DFT results

formula; symmetry; case; theory; result
Zr2CoGe; P2_1/m; (110) surface, 9.0-Å-thick slab; HISS; work function Φ 4.51 eV
BaIrSbO6; P312; neutral hydrogen in an interstitial position (H_i), calculated in a cell of 27 atoms; DFT-LDA; "computed widest gap in the density of states around EF 1.580 eV; computed energy gap between occupied and unoccupied states 0.000 eV"